According to DFT-r2SCAN, a Pb atom occupying a Li lattice site (Pb<sub>Li</sub>) (site 2 of 5) in Li<sub>4</sub>O<sub>5</sub>W (P-1, No. 2) (substituted fraction x = 1/16) has a substitution energy of 5.74 eV.